(110)-oriented silicon in which every top surface atom carries one H atom, etch step (*Si)SiCl3 → *SiCl + SiCl2(g) (SiCl2 leaving; once the site has reacted with 2 HCl), 1.25 nm² supercell | r²SCAN+rVV10 (remark: other bonds change too) | zero-point correction to the activation barrier: 0.00 eV
hydroxylated (101) surface of α-cristobalite SiO2, 4.9 OH nm⁻², all single silanols, reaction O-CrO2Cl* + H2O → O-CrO2(OH)* + HCl (co-reactant's ligand exchange; following O-H* + CrO2Cl2 → O-CrO2Cl* + HCl; the grafted Cr is bonded to one O of the surface), surface cell area 1.63 nm² | r²SCAN+rVV10 | zero-point vibrational energy (ZPVE) correction to the barrier height, measured from the adsorbed state: -0.03 eV | zero-point energy correction to the transition-state energy relative to the separated reactants: 0.08 eV | change in zero-point energy on adsorption, before reaction: 0.11 eV | ZPE correction to the reaction energy, separated reactants → separated products: -0.05 eV